DFT results

rev-vdW-DF2 run on 1T-TaS2 (P-3m1), sheet, 4 layers finished: cleavage energy Ecl = 0.44 J m⁻²
HSE06 hybrid DFT run on Ge3Si3N8 (No. 5) finished: calculated widest gap in the density of states around EF = 4.295 eV, calculated HOMO-LUMO energy gap ΔEHL = 4.295 eV